Calculated properties

## Pb<sub>2</sub>ScNbO<sub>6</sub> (P4/mmm)
r2SCAN results
average volume per atom: 13.4 Å3/atom

## alpha-Ta<sub>2</sub>C
HSE06 results
remark: without LO-TO splitting
highest Γ-point phonon frequency: 677 cm^-1

## CaY<sub>2</sub>TiO<sub>6</sub> (R3)
r2SCAN+D3(BJ)-ATM results
electron effective mass m*: 4.42 mₑ

## Ta<sub>3</sub>Mo (Cmcm)
r2SCAN results
resistivity ρ at 300 K: 16.7 μΩ cm

## SrH<sub>2</sub>CdO<sub>2</sub>Cl<sub>2</sub> (P3m1)
r2SCAN results
softest optical mode frequency at q = 0 (negative if unstable): 46.69 cm^-1

## SnGeTiO<sub>6</sub> (P312), using the SnGeSiO<sub>6</sub> cell parameters
HSE06 results
theoretical bandgap energy: 4.74 eV

## Ta<sub>9</sub>Sn<sub>2</sub>Pb (C2/m), -3.6% biaxial strain in (100), no Poisson relaxation
PBEsol results
softest optical mode frequency at q = 0 (negative if unstable): -28.46 cm^-1

## RbAg<sub>3</sub>Te<sub>2</sub> (P-3m1), +0.8% biaxial strain parallel to (0001)
PBEsol results
softest optical mode frequency at q = 0 (negative if unstable): 40.57 cm^-1
one-third of the trace of the high-frequency dielectric tensor: 6.045
isotropically averaged refractive index n(λ → ∞): 2.459
Δn (n<sub>e</sub> − n<sub>o</sub>): -0.172